Formula, Space group, System, Functional, Remark, Result
diamond (C), -, "nearest-neighbor C_i–C_i pair, net charge 0 e", r2SCAN, such values missed their lab check, "initial-state shift in C 1s core-electron binding energy (ΔCEBE) from its perfect-crystal value, for a single atom 1.0 Å from the defect center -2.26 eV; initial-state shift in C 1s core-electron binding energy (ΔCEBE) from its perfect-crystal value, for a single atom 1.1 Å from the defect center -2.34 eV; initial-state shift in C 1s core-electron binding energy (ΔCEBE) from its perfect-crystal value, for a single atom 1.3 Å from the defect center -1.13 eV; initial-state shift in C 1s core-electron binding energy (ΔCEBE) from its perfect-crystal value, for a single atom 1.4 Å from the defect center -0.76 eV; initial-state shift in C 1s core-electron binding energy (ΔCEBE) from its perfect-crystal value, for a single atom 1.6 Å from the defect center -0.97 eV; C 1s binding energy shift from the defect-free crystal in the initial-state approximation, for one atom 1.8 Å from the defect centre (lower value of 2 site types at this distance) -0.82 eV"
4H-SiC, P6_3mc, "nearest-neighbor P_C–N_C pair, polytype 4H, defect charge 0, on two C sites with C–Si distances of 1.89 Å (×4) and 1.88–1.90 Å (×4), respectively", r2SCAN, such values missed their lab check, "C 1s binding-energy shift from the defect-free crystal in the initial-state approximation (average of 2 atoms 2.7 Å from the defect center) 0.18 eV; initial-state shift in C 1s core-electron binding energy (ΔCEBE) from its perfect-crystal value, for a single atom 2.8 Å from the defect center -0.15 eV; C 1s binding-energy shift from the defect-free crystal in the initial-state approximation (average of 2 atoms 4.0 Å from the defect center) 0.03 eV; C 1s binding-energy shift from the defect-free crystal in the initial-state approximation (average of 2 atoms 4.1 Å from the defect center) -0.21 eV; initial-state shift in C 1s core-electron binding energy (ΔCEBE) from its perfect-crystal value, for a single atom 4.2 Å from the defect center 0.21 eV; initial-state shift in C 1s core-electron binding energy (ΔCEBE) from its perfect-crystal value, for a single atom 4.5 Å from the defect center -0.10 eV"